{"compound": "a-InGaZnO4 cooled at a rate of 3 × 10¹² K/s", "system": "O atom (bonded to 1 In, 1 Ga and 2 Zn at 1.94 to 2.14 Å), defect-free, quenched sample 8", "method": "HSE06 on r2SCAN geometries", "remark": "such values missed their lab check; a learned potential made the glass", "electric quadrupole coupling constant C_Q of the O-17 nucleus [MHz]": 2.47}
{"compound": "amorphous In-Ga-Zn-O (In:Ga:Zn = 3:1:2)", "system": "O atom (bonded to 3 In at 2.08 to 2.16 Å), defect-free, quenched sample 1", "method": "r2SCAN with semicore states", "remark": "such values missed their lab check; a learned potential made the glass", "electric quadrupole coupling constant C_Q of the O-17 nucleus [MHz]": 4.20}
{"compound": "indium gallium oxide (amorphous, 3 In per 1 Ga)", "system": "O atom (bonded to 2 In and 1 Ga at 1.80 to 2.15 Å), defect-free, quenched sample 3", "method": "HSE06 on r2SCAN geometries", "remark": "such values missed their lab check; a learned potential made the glass", "electric quadrupole coupling constant C_Q of the O-17 nucleus [MHz]": 5.74}
{"compound": "amorphous In-Ga-Zn oxide (In:Ga:Zn = 2:3:1)", "system": "O atom (bonded to 3 In; 3.62 Å from the defect) at an O vacancy (charge +2; the missing O was bonded to 1 In and 2 Ga; nearest metals In at 2.1 Å, Ga at 2.3 Å, Ga at 2.5 Å, Ga at 2.6 Å and Ga at 3.5 Å)", "method": "r2SCAN", "remark": "such values missed their lab check; a learned potential made the glass", "electric quadrupole coupling constant C_Q of the O-17 nucleus [MHz]": 3.64, "electric-field-gradient (EFG) asymmetry η": 0.68}
{"compound": "amorphous In-Ga-Zn-O (In:Ga:Zn = 4:2:3)", "system": "O atom (bonded to 3 In; 2.51 Å from the defect) at an O vacancy (charge +2; the missing O was bonded to 4 In; nearest metals In at 2.3 Å, In at 2.3 Å, In at 2.6 Å, In at 2.6 Å and In at 3.3 Å)", "method": "r2SCAN", "remark": "such values missed their lab check; a learned potential made the glass", "electric quadrupole coupling constant C_Q of the O-17 nucleus [MHz]": 6.28, "electric-field-gradient (EFG) asymmetry η": 0.20}
{"compound": "amorphous In-Ga-Zn-O (In:Ga:Zn = 10:1:1)", "system": "O atom (bonded to 4 In; 3.85 Å from the defect) at an O vacancy holding two H (charge +2; as one H on metal and a hydroxyl; the missing O was bonded to 3 In; nearest metals In at 1.8 Å, In at 2.3 Å, In at 2.3 Å, In at 3.2 Å and In at 3.6 Å)", "method": "HSE06 on r2SCAN geometries", "remark": "such values missed their lab check; a learned potential made the glass", "electric quadrupole coupling constant C_Q of the O-17 nucleus [MHz]": 2.70}
{"compound": "indium zinc oxide (amorphous, 1 In per 3 Zn)", "system": "O atom (bonded to 2 In and 2 Zn; 2.69 Å from the defect) at interstitial H (charge -1; as a hydroxyl; nearest metals In at 2.3 Å, Zn at 2.4 Å, Zn at 2.6 Å, In at 2.7 Å and Zn at 2.7 Å)", "method": "HSE06 on r2SCAN geometries", "remark": "such values missed their lab check; a learned potential made the glass; it may ionize in a larger cell; metals trap two of the electrons, and in HSE06 such forms are almost never as stable as charge +1", "electric quadrupole coupling constant C_Q of the O-17 nucleus [MHz]": 2.65}